Computed values

Crystal	Symmetry	System	Method	Remark	Result
MgO	Fm-3m	Sc on Mg's site next to a vacancy of Mg, charge +2, spin 3/2, about C2v symmetry, nucleus: O with 6 Mg at 2.08 to 2.13 Å, 2.95 Å from the atom with the most spin, mean of 4 alike	PBEsol on HSE06 geometries	-	a_iso(¹⁷O) -0.18 MHz; anisotropic ¹⁷O hyperfine coupling constant b (A∥ = a + 2b) -1.59 MHz; ¹⁷O quadrupole coupling constant -0.46 MHz; spin-up minus spin-down electron count in the atom's Voronoi cell 0.034 electrons
quartz (O2Si)	P3221	Hg_Si, charge +1, spin 3/2, about C1 symmetry, nucleus: O with 2 Si at 1.60 to 1.62 Å, 2.54 Å from the atom with the most spin	r2SCAN on HSE06 geometries	a lower, rearranged state exists; the ground state is unsure; in a test radical the isotropic part was over 25% off the all-electron value	a_iso(¹⁷O) -7.69 MHz; anisotropic ¹⁷O hyperfine coupling constant b (A∥ = a + 2b) -2.62 MHz
ordered Hf0.5Zr0.5O2	Pc	Ta_Hf–Al_Zr center, polar orthorhombic phase, Hf and Zr in alternate (001) planes, charge +1, spin 1/2, about C1 symmetry, nucleus: O with 1 Al at 1.98 Å, 1 Zr at 2.04 Å and 1 Hf at 2.15 Å, 2.43 Å from the atom with the most spin	PBEsol on HSE06 geometries	a lower, rearranged state exists	a_iso(¹⁷O) -19.0 MHz; anisotropic ¹⁷O hyperfine coupling constant b (A∥ = a + 2b) -29.9 MHz; ¹⁷O quadrupole coupling constant -2.30 MHz; spin-up minus spin-down electron count in the atom's Voronoi cell 0.192 electrons
o-HfO2	Pca21	In_Hf, charge -2, spin 1/2, about C1 symmetry, nucleus: O with 3 Hf at 2.09 to 2.20 Å and 1 In at 2.41 Å, 2.41 Å from the atom with the most spin	PBEsol on HSE06 geometries	this charge is never the stable one; the electron may be partly the host's own	a_iso(¹⁷O) -35.9 MHz; anisotropic ¹⁷O hyperfine coupling constant b (A∥ = a + 2b) -2.72 MHz; ¹⁷O quadrupole coupling constant -1.01 MHz; spin-up minus spin-down electron count in the atom's Voronoi cell 0.034 electrons